First-principles data

[PBE+D3(BJ)] NbMoS2Se2 (space group #187), bismuth atom occupying a molybdenum lattice site, 1 in every 4 substituted (remark: doubtful): mean density of states in a window of roughly ±0.4 eV centred on EF = 0.605 states/eV per atom
[WC] HfNb2CN2 (space group C2/m): mean density of states in a window of roughly ±0.4 eV centred on EF = 0.372 states/eV per atom
[LAK] Hf2SSe2Te (space group #156), neutral missing tellurium atom, +1.2% biaxial strain in the (0001) plane of the ordered structure, 24-atom supercell (remark: doubtful): mean density of states in a window of roughly ±0.4 eV centred on EF = 0.289 states/eV per atom
[DFT-LDA] ZrTiN (space group #31): mean density of states in a window of roughly ±0.4 eV centred on EF = 0.547 states/eV per atom
[r2SCAN meta-GGA] InGa2SbBi2 (space group #156), neutral bismuth on the indium site, simulation box of 24 atoms: mean density of states in a window of roughly ±0.4 eV centred on EF = 0.140 states/eV per atom
[r2SCAN+SOC] Hf3Ti3C2N4 (space group #8), neutral missing hafnium atom (next to 3 C and 3 N), simulation box of 36 atoms: mean density of states in a window of roughly ±0.4 eV centred on EF = 0.237 states/eV per atom
[revTPSS] filled skutterudite LaFe4P12 (remark: doubtful): mean density of states in a window of roughly ±0.4 eV centred on EF = 0.288 states/eV per atom
[DFT (PBE)] Cs2CrS2 (space group #72), bromine atom occupying a sulfur lattice site, Br doping level: 12.5%: mean density of states in a window of roughly ±0.4 eV centred on EF = 0.341 states/eV per atom, spin polarisation near the Fermi level = 99.05 %, total spin magnetic moment of the cell = 17 μB, maximum site-projected spin moment = 4.052 μB
[DFT (PBEsol)] TiV2TaSi4 (space group #25): mean density of states in a window of roughly ±0.4 eV centred on EF = 0.608 states/eV per atom
[DFT-LDA] AuCuAl4 (space group Cmme) (remark: doubtful): mean density of states in a window of roughly ±0.4 eV centred on EF = 0.329 states/eV per atom
[r2SCAN meta-GGA] LiNiP2O7 (space group C2), neutral O vacancy (site 2 of 4), 33-atom cell: mean density of states in a window of roughly ±0.4 eV centred on EF = 0.166 states/eV per atom, spin polarisation near the Fermi level = -32.24 %, total spin magnetic moment of the cell = 5 μB, maximum site-projected spin moment = 1.681 μB
[r2SCAN meta-GGA] CaCu5-type LaCu5, hafnium atom occupying a lanthanum lattice site, Hf doping level: 25%: mean density of states in a window of roughly ±0.4 eV centred on EF = 0.567 states/eV per atom
[optB88-vdW] Hf3TiN4 (space group #221), carbon atom occupying a nitrogen lattice site (next to 4 Hf and 2 Ti), 1 in every 16 substituted: mean density of states in a window of roughly ±0.4 eV centred on EF = 0.371 states/eV per atom
[r2SCAN meta-GGA] LaFeO3 (space group #167): mean density of states in a window of roughly ±0.4 eV centred on EF = 0.333 states/eV per atom, spin polarisation near the Fermi level = -39.91 %, maximum site-projected spin moment = 3.542 μB; vs measured: LaFeO3 (orthorhombic perovskite, Pnma): ordered moment = 4.4 μB (for Fe, neutron diffraction)
[PBE+D3(BJ)] WSTe (space group P3m1), neutral Te vacancy (site 3 of 4), 36-atom cell (remark: doubtful): mean density of states in a window of roughly ±0.4 eV centred on EF = 0.108 states/eV per atom
[r2SCAN meta-GGA] TaW3S6Te2 (space group #156), iodine atom occupying a tellurium lattice site (9-fold site), 1 in every 6 substituted (remark: doubtful): mean density of states in a window of roughly ±0.4 eV centred on EF = 0.170 states/eV per atom
[DFT-LDA] RuNi (space group #166), neutral nickel on the ruthenium site, simulation box of 32 atoms: mean density of states in a window of roughly ±0.4 eV centred on EF = 1.395 states/eV per atom
[PBE+D3(BJ)] MoSeTe (space group #31): mean density of states in a window of roughly ±0.4 eV centred on EF = 0.346 states/eV per atom
[DFT (PBE)] TaTi3Si4 (space group #47), neutral titanium on the silicon site (site 2 of 2), simulation box of 32 atoms: mean density of states in a window of roughly ±0.4 eV centred on EF = 0.681 states/eV per atom
[DFT (PBEsol)] In4AsP2N (space group P-42m) (remark: doubtful): mean density of states in a window of roughly ±0.4 eV centred on EF = 0.085 states/eV per atom
[DFT (PBEsol)] Nb2TaCN2 (space group #107), sulfur atom occupying a nitrogen lattice site (next to 2 Nb and 4 Ta), 1 in every 10 substituted: mean density of states in a window of roughly ±0.4 eV centred on EF = 0.388 states/eV per atom
[r2SCAN meta-GGA] NaTlIn2C2 (space group #187): mean density of states in a window of roughly ±0.4 eV centred on EF = 0.228 states/eV per atom
[DFT-LDA] Pt2S2SeTe (space group #156), gallium atom occupying a platinum lattice site (next to 3 S and 3 Te), Ga doping level: 25% (remark: doubtful: the average over energy may be far from the value at the Fermi level itself, and can even change the other way): mean density of states in a window of roughly ±0.4 eV centred on EF = 0.275 states/eV per atom
[vdW-DF-C09] RuNiGe4 (space group R-3m), neutral Ru vacancy, 24-atom cell: mean density of states in a window of roughly ±0.4 eV centred on EF = 0.475 states/eV per atom
[revPBE] MoN (space group #194): mean density of states in a window of roughly ±0.4 eV centred on EF = 0.405 states/eV per atom
[PBE+D3(BJ)] WNbSe2Te2 (space group #156), bismuth atom occupying a niobium lattice site, 1 in every 4 substituted: mean density of states in a window of roughly ±0.4 eV centred on EF = 0.378 states/eV per atom
[r2SCAN meta-GGA] B2 MgSc: mean density of states in a window of roughly ±0.4 eV centred on EF = 1.003 states/eV per atom
[DFT-LDA] Hf2ZrTiSi8 (space group #6): mean density of states in a window of roughly ±0.4 eV centred on EF = 0.251 states/eV per atom
[r2SCAN+rVV10] alpha-LaC2, nitrogen atom occupying a carbon lattice site, 1 in every 16 substituted: mean density of states in a window of roughly ±0.4 eV centred on EF = 0.324 states/eV per atom
[DFT (PBEsol)] CoCu (space group #166): mean density of states in a window of roughly ±0.4 eV centred on EF = 0.991 states/eV per atom, spin polarisation near the Fermi level = -62.97 %, maximum site-projected spin moment = 1.566 μB
[DFT (PBE)] MgCeLuGe2 (space group Cmmm), Si substituting for Ge (next to 4 Ce, 1 Ge, 2 Lu and 2 Mg), 25% Si: mean density of states in a window of roughly ±0.4 eV centred on EF = 1.232 states/eV per atom, spin polarisation near the Fermi level = 44.28 %, total spin magnetic moment of the cell = 1.027 μB, maximum site-projected spin moment = 0.443 μB
[DFT (PBEsol)] Mo6CoNiB6 (space group #12): mean density of states in a window of roughly ±0.4 eV centred on EF = 0.409 states/eV per atom, enthalpy of mixing ΔH_mix from the Cmcm end members Mo3CoB3 and Mo3NiB3 = -2.490 meV/atom